PBEsol+D3(BJ) predicts that tetragonal ordered Mg0.2Hg0.4Zn0.4Se(1 0 0) (I-4m2) (6.2 Å film) has a calculated direct band gap of 1.153 eV.
LDA predicts that a 2D sheet of trigonal PoSbBr (P3m1) (1 layer) has a calculated direct band gap of 1.556 eV.
HISS gives monoclinic Ge5Si(0 1 0) (P21/m) (6.0 Å film, hydrogen-capped) a calculated direct band gap of 2.381 eV.
HSE06 predicts that tetragonal UPAs(1 0 0) (P4/nmm) (3.8 Å film) (remark: doubtful: a missing or small moment may come from starting with too little spin, or none) has a calculated direct band gap of 1.419 eV and a largest local spin magnetic moment μ_spin of 0.000 μB.
HSE06 gives monoclinic Pb3S2I2(0 0 1) (C2/m) (16.2 Å film) a calculated direct band gap of 2.244 eV.
HISS gives trigonal TeAsCl (P3m1) a calculated direct band gap of 1.952 eV and a direction-averaged hole mass mh (harmonic mean) of 0.828 m_0.
HISS predicts that the (110) surface of Ca2Ge3O8 (C2/m) (10.3 Å film) has a calculated direct band gap of 5.811 eV.
HSE06 gives hexagonal KZnP(11-20) (P-6m2) (8.1 Å film) a calculated direct band gap of 1.812 eV.